Calculated properties

gaseous BiOF, name: fluorooxobismuth
functional: binary-encounter-Bethe (BEB) theory on Hartree-Fock orbitals with an ωB97M-V threshold
remark: this method missed its lab check
peak total electron-impact ionization cross section: 6.54 Å²

gaseous GeMe3(CH2tBu), name: trimethyl(neopentyl)germane
functional: binary-encounter-Bethe (BEB) theory on G0W0 levels//ωB97X-D3(BJ)
remark: this method missed its lab check
peak total electron-impact ionization cross section: 28.5 Å²